Computed values

* CaPtCuGa2 (I-4m2), (100) surface, 4.1 Å film: r2SCAN+SOC work function 3.77 eV
* (1 0 1) Al1 B1 Nb4 surface (P4/mcc), 5.8 Å film: DFT-PBEsol work function 3.88 eV
* La2ScGe2 (P4/mbm), (100) surface, 11.2 Å film: hybrid DFT (HSE06) (remark: doubtful: the smearing may have much effect on the result) work function 2.38 eV
* Re1 S4 W1 (Cm), freestanding sheet, 1 layer: rev-vdW-DF2 work function 4.60 eV